[DFT-LDA] SnCSi2O8 (C2) (remark: doubtful: it includes the strain energy of another functional's geometry): formation energy = -2.22 eV per atom
[revTPSS] LuTaN2F2 (P-4m2): theoretical smallest direct gap = 2.525 eV
[rVV10] TaPtSe4 (P2/m), on the lattice of TiPtSe4: density of states within about 0.2 eV of the Fermi level = 0.590 states/eV per atom
[PBE+D3(BJ)] CdI2-type magnesium dibromide: lattice constant a = 3.814 Å, lattice constant c = 6.264 Å, density = 3.874 g/cm³, mean distance to the nearest neighbour = 2.670 Å, shortest distance from Br to its first shell of neighbours = 2.670 Å, longest distance from Br to its first shell of neighbours = 2.670 Å; vs measured: a = 3.822, c = 6.269 Å (hexagonal), density 3720 kg/m³ (298 K)
[PET-OMat-S (machine-learned potential)] GeSi5 (No. 156), in the SnSi5 lattice: elastic constant C44 = 49.94 GPa, Poisson's ratio (Hill average) = 0.137, longitudinal speed of sound in a polycrystal = 7.089 km/s, transverse speed of sound in a polycrystal = 4.597 km/s, elastic Debye temperature = 530.4 K
[r2SCAN+rVV10] Pb2OS (No. 166): density of states within about 0.2 eV of the Fermi level = 0.012 states/eV per atom
[rev-vdW-DF2] CdCl2-type manganous chloride, in the CdCl2 lattice: lowest optical phonon at the zone centre (negative if imaginary) = 128.6 cm⁻¹
[DFT (PBE)] SnLa2SrO6 (No. 14) (remark: doubtful): hole mass (harmonic mean over directions) = 1.797 m_e